First-principles data

rev-vdW-DF2 predicts that CH2NH2* → CH2* + NH2* on Mo(111) (remark: not checked against measurements) has a ΔE_r (each adsorbed species calculated separately) of -0.76 eV.